Simulation summary

Te_S in HgZnC₄N₄S₄ [P1] (1/8 substitution) was studied in DFT-r2SCAN, where its lattice constant b equals 8.279 Å, its mean distance from the doped site to its nearest neighbour equals 2.030 Å and its change in volume per atom equals 5.583 %.